Calculated properties

compound & system & theory & remark & quadrupole coupling C_Q of ⁶⁷Zn [MHz] & field-gradient asymmetry η \\
\hline
amorphous gallium zinc oxide with an atomic Ga:Zn ratio of 1:2 & Zn atom (bonded to 3 O; 3.67 Å from the defect) at an O vacancy holding one H (charge +1; as H on metal; the missing O was bonded to 3 Ga; nearest metals Ga at 1.8 Å, Ga at 1.9 Å, Ga at 2.5 Å, Zn at 3.4 Å and Zn at 3.6 Å) & DFT (r2SCAN) & such values missed their lab check; a learned potential made the glass; includes a lasting rearrangement of the glass & 48.6 & 0.51 \\